Simulation summary

crystal; case; method; remark; EB(F 1s) (adsorbate-free surface E_vac = 0, calibrated to one experimental line) [eV]
clean m-HfO2(-111); "F atom (bonded to C, and to Hf of the surface; one of 2 alike) of intact adsorbed octafluorocyclobutane, coverage 0.76 per nm²"; HSE06 ΔSCF on r²SCAN+rVV10 geometries; its lab check passed, but had no case like this; 694.26
Si(111) with a full monolayer of H, one bound to each top Si atom; "F atom (in C5H3F6O2; bonded to C; one of 6 alike) of reacted hexafluoroacetylacetone (enol) (turned into C5H3F6O2 (with H from the slab, on Si)), coverage 0.87 per nm²"; HSE06 ΔSCF on r²SCAN+rVV10 geometries; "its lab check passed, but had no case like this; other products may be lower"; 692.80
non-crystalline Al2O3 carrying 7.2 OH per nm² of surface; "F atom (bonded to Si; accepting an H bond from O; one of 2 alike) of intact adsorbed SiF2, coverage 0.90 per nm²"; PBEsol ΔSCF on r²SCAN+rVV10 geometries; "its lab check passed, but had no case like this; one small patch, and a learned potential made the glass; the surface is metastable, as it has a lower form; a bond of the surface opens"; 690.70
dried amorphous SiO2 substrate with exposed, strained silicon sites and 1.4 × 10¹⁴ free OH groups per cm²; F atom (bonded to Si of the surface) of reacted BF3 (split into BF2 (on O) and F (on Si)), coverage 0.69 per nm²; r²SCAN ΔSCF on r²SCAN+rVV10 geometries; "its lab check passed, but had no case like this; one small patch, and a learned potential made the glass; the surface is metastable, as it has a lower form; other products may be lower"; 692.74